Calculated properties

reaction of HOCl with SiH$_{2}$(OH)(SiH$_{3}$) in water to give HCl and SiH$_{2}$(OH)(OSiH$_{3}$), in pure water, 1 M undissociated molecules, continuum solvation only by PBE0-D3(BJ)/SMD//B3LYP-D4 (remark: checked against only a few measurements) -> ΔG$_{rxn}$ at 25 °C -426.9 kJ/mol
reaction of HCl with Ti(OH)(OSiH$_{3}$)$_{3}$ in water to give SiH$_{3}$(OH) and TiCl(OH)(OSiH$_{3}$)$_{2}$, in pure water, 1 M undissociated molecules, continuum solvation only by PBE0-D3(BJ)/SMD//B3LYP-D4 (remark: checked against only a few measurements) -> ΔG$_{rxn}$ at 25 °C -20.9 kJ/mol
reaction of SiF$_{3}$(Si(GeH$_{3}$)$_{2}$(SiH$_{3}$)) with H$_{2}$O in water to form SiF$_{3}$(OH) and SiH(GeH$_{3}$)$_{2}$(SiH$_{3}$), in pure water, 1 M undissociated molecules, continuum solvation only by PBE0-D3(BJ)/SMD//B3LYP-D4 (remark: checked against only a few measurements) -> ΔG$_{rxn}$ at 25 °C -86.8 kJ/mol
aqueous reaction H3PO4 + Ga(OH)2(NHGaF2(H2O))(H2O) → P(O)(OH)2(OGaF2(H2O)) + Ga(OH)2(NH2)(H2O), in pure water, 1 M undissociated molecules, continuum solvation only by ωB97M-V/C-PCM//B3LYP-D4 (remark: checked against only a few measurements) -> ΔG$_{rxn}$ at 25 °C -28.9 kJ/mol
reaction of H$_{2}$O with GeH$_{2}$F(SiH$_{3}$) in water to give GeH$_{2}$F(OH) and SiH$_{4}$, in pure water, 1 M undissociated molecules, continuum solvation only by PBE0-D3(BJ)/SMD//B3LYP-D4 (remark: checked against only a few measurements) -> ΔG$_{rxn}$ at 25 °C -22.0 kJ/mol
reaction of Si(NH$_{2}$)$_{3}$(OSiH$_{3}$) with H$_{2}$O$_{2}$ in water to give Si(NH$_{2}$)$_{3}$(OOH) and SiH$_{3}$(OH), in pure water, 1 M undissociated molecules, continuum solvation only by LC-ωPBE-D3(BJ)/SMD//B3LYP-D4 (remark: checked against only a few measurements) -> ΔG$_{rxn}$ at 25 °C 24.7 kJ/mol
reaction producing AlCl2(OOH)(H2O) plus Al(OH)3(H2O) from Al(OH)2(OAlCl2(H2O))(H2O) and H2O2 in aqueous medium, undissociated molecules at 1 mol/L in pure water, no explicit solvent by ωB97M-V/SMD//B3LYP-D4 (remark: checked against only a few measurements) -> ΔG$_{rxn}$ at 25 °C 56.7 kJ/mol, electronic reaction energy ΔE 72.0 kJ/mol
reaction of HCl with Ge(OH)$_{3}$(NHGeF$_{3}$) in water to give GeF$_{3}$Cl and Ge(OH)$_{3}$(NH$_{2}$), in pure water, 1 M undissociated molecules, continuum solvation only by ωB97M-V/SMD//B3LYP-D4 (remark: checked against only a few measurements) -> ΔG$_{rxn}$ at 25 °C -16.1 kJ/mol, electronic reaction energy ΔE -14.5 kJ/mol
the aqueous reaction H2O2 + H16GeOSi9 (SMILES [OH][Ge]12[SiH2][SiH]3[SiH2][SiH]([SiH2][SiH]([SiH2]3)[SiH2]1)[SiH2]2) → H2O + H16GeO2Si9 (SMILES [OH][Ge]12[O][SiH2][SiH]3[SiH2][SiH]([SiH2][SiH]([SiH2]3)[SiH2]1)[SiH2]2), undissociated molecules at 1 mol/L in pure water, no explicit solvent by ωB97M-V/SMD//B3LYP-D4 (remark: checked against only a few measurements) -> ΔG$_{rxn}$ at 25 °C -422.3 kJ/mol, electronic reaction energy ΔE -437.0 kJ/mol
reaction of S(O)$_{2}$(OH)(OOH) with SiH(SiH$_{3}$)$_{2}$(OSiH$_{3}$) in water to give H$_{2}$SO$_{4}$ and Si(OH)(SiH$_{3}$)$_{2}$(OSiH$_{3}$), in pure water, 1 M undissociated molecules, continuum solvation only by ωB97M-V/C-PCM//B3LYP-D4 (remark: checked against only a few measurements) -> ΔG$_{rxn}$ at 25 °C -449.9 kJ/mol
reaction of CH$_{3}$C(O)OOH with Si(OH)$_{3}$(PH$_{2}$) in water to give CH$_{3}$COOH and Si(OH)$_{3}$(OPH$_{2}$), in pure water, 1 M undissociated molecules, continuum solvation only by PBE0-D3(BJ)/SMD//B3LYP-D4 (remark: checked against only a few measurements) -> ΔG$_{rxn}$ at 25 °C -385.5 kJ/mol
reaction of Si(OH)(CH$_{3}$)(OSiH$_{3}$)$_{2}$ with H$_{3}$PO$_{4}$ in aqueous solution to form CH$_{4}$ and Si(OH)(OSiH$_{3}$)$_{2}$(OP(O)(OH)$_{2}$), in pure water, 1 M undissociated molecules, continuum solvation only by r²SCAN-D4/SMD//B3LYP-D4 (remark: checked against only a few measurements) -> ΔG$_{rxn}$ at 25 °C -94.0 kJ/mol
the aqueous reaction SiF2(CH3)(OSiH3) + HF → SiF3(CH3) + SiH3(OH), undissociated molecules at 1 mol/L in pure water, no explicit solvent by PBE0-D3(BJ)/SMD//B3LYP-D4 (remark: checked against only a few measurements; the continuum hydrates HF too weakly) -> ΔG$_{rxn}$ at 25 °C -21.0 kJ/mol
reaction of NH$_{2}$OH with GeH(GeH$_{3}$)$_{3}$ in water to give GeH(GeH$_{3}$)$_{2}$(ONH$_{2}$) and GeH$_{4}$, in pure water, 1 M undissociated molecules, continuum solvation only by ωB97M-V/C-PCM//B3LYP-D4 (remark: checked against only a few measurements) -> ΔG$_{rxn}$ at 25 °C 19.3 kJ/mol
reaction of Si(NH$_{2}$)(SiH$_{3}$)$_{2}$(NHSiH$_{3}$) with H$_{3}$PO$_{4}$ in aqueous solution to form SiH$_{3}$(NH$_{2}$) and Si(NH$_{2}$)(SiH$_{3}$)$_{2}$(OP(O)(OH)$_{2}$), in pure water, 1 M undissociated molecules, continuum solvation only by DLPNO-CCSD(T)/CBS//B3LYP-D4 plus ωB97M-V/SMD solvation (remark: checked against only a few measurements) -> ΔG$_{rxn}$ at 25 °C -43.4 kJ/mol
aqueous reaction H2O2 + H12OSi6 (SMILES O[SiH]1[SiH2][SiH2][SiH2][SiH2][SiH2]1) → H2O + H12O2Si6 (SMILES O[SiH]1O[SiH2][SiH2][SiH2][SiH2][SiH2]1), in pure water, 1 M undissociated molecules, continuum solvation only by ωB97M-V/SMD//B3LYP-D4 (remark: checked against only a few measurements) -> ΔG$_{rxn}$ at 25 °C -514.1 kJ/mol, electronic reaction energy ΔE -531.9 kJ/mol
reaction of HOCl with SiH$_{2}$(OH)(GeH$_{3}$) in water to give HCl and SiH$_{2}$(OH)(OGeH$_{3}$), in pure water, 1 M undissociated molecules, continuum solvation only by LC-ωPBE-D3(BJ)/SMD//B3LYP-D4 (remark: checked against only a few measurements) -> ΔG$_{rxn}$ at 25 °C -373.4 kJ/mol
reaction of [SiF$_{3}$(BH$_{3}$)]⁻ with HF in water to give [BH$_{4}$]⁻ and SiF$_{4}$, in pure water, 1 M undissociated molecules, continuum solvation only by PBE0-D3(BJ)/SMD//B3LYP-D4 (remark: checked against only a few measurements; the continuum hydrates HF too weakly; continuum solvation is poor at so high a charge) -> ΔG$_{rxn}$ at 25 °C -50.5 kJ/mol
reaction of Si(OH)$_{2}$(CH$_{3}$)$_{2}$ with HF in water to give CH$_{4}$ and SiF(OH)$_{2}$(CH$_{3}$), in pure water, 1 M undissociated molecules, continuum solvation only by DLPNO-CCSD(T)/CBS//B3LYP-D4 plus ωB97M-V/SMD solvation (remark: checked against only a few measurements; the continuum hydrates HF too weakly) -> ΔG$_{rxn}$ at 25 °C -144.4 kJ/mol
aqueous reaction H3PO4 + Ga(OH)2(NHGaCl2(H2O))(H2O) → P(O)(OH)2(OGaCl2(H2O)) + Ga(OH)2(NH2)(H2O), in pure water, 1 M undissociated molecules, continuum solvation only by ωB97M-V/C-PCM//B3LYP-D4 (remark: checked against only a few measurements) -> ΔG$_{rxn}$ at 25 °C -30.4 kJ/mol
the aqueous reaction HF + H7FO12Si8 (SMILES F[Si]12O[SiH]3O[SiH]4O[SiH]5O[SiH](O3)O[SiH](O[SiH](O5)O[SiH](O4)O1)O2) → H8F2O12Si8 (SMILES O[SiH]1O[SiH]2O[SiH]3O[SiH](O1)O[SiH]1O[SiH](O3)O[SiH](O2)O[Si](F)(F)O1), undissociated molecules at 1 mol/L in pure water, no explicit solvent by ωB97M-V/C-PCM//B3LYP-D4 (remark: checked against only a few measurements) -> ΔG$_{rxn}$ at 25 °C 3.7 kJ/mol
formation of Si(OH)$_{4}$ and Sc(OH)$_{3}$(H$_{2}$O) from H$_{2}$O and Si(OH)$_{3}$(OSc(OH)$_{2}$(H$_{2}$O)) in an aqueous medium, in pure water, 1 M undissociated molecules, continuum solvation only by r²SCAN-D4/SMD//B3LYP-D4 (remark: checked against only a few measurements) -> ΔG$_{rxn}$ at 25 °C 18.1 kJ/mol
reaction of NH$_{2}$OH with SiH$_{2}$(OH)(SiH$_{3}$) in water to give SiH$_{2}$(OH)(ONH$_{2}$) and SiH$_{4}$, in pure water, 1 M undissociated molecules, continuum solvation only by LC-ωPBE-D3(BJ)/SMD//B3LYP-D4 (remark: checked against only a few measurements) -> ΔG$_{rxn}$ at 25 °C -92.3 kJ/mol
the aqueous reaction SiF3(Ge(SiH3)3) + H2O → SiF3(OH) + GeH(SiH3)3, undissociated molecules at 1 mol/L in pure water, no explicit solvent by ωB97M-V/SMD//B3LYP-D4 (remark: checked against only a few measurements) -> ΔG$_{rxn}$ at 25 °C -92.7 kJ/mol, electronic reaction energy ΔE -69.5 kJ/mol